With PBE, we obtain for Pb<sub>3</sub>WO<sub>6</sub> (#36) an enthalpy of formation of -1.61 eV atom⁻¹.
With r2SCAN+rVV10, we obtain for Ca2PI (R-3m) a shear modulus μ of 25 GPa and an elastic modulus of 62 GPa.
Calculations on BaBiTa<sub>2</sub>N<sub>5</sub> (#38) with r2SCAN yield an enthalpy of formation of -0.78 eV atom⁻¹.
With r2SCAN+U fit to orders, we obtain for K<sub>3</sub>MoAsF<sub>5</sub> (#2) (transition: Néel) a Curie–Weiss temperature Θ<sub>CW</sub> from exchange parameters fitted to magnetic orderings of -267 K.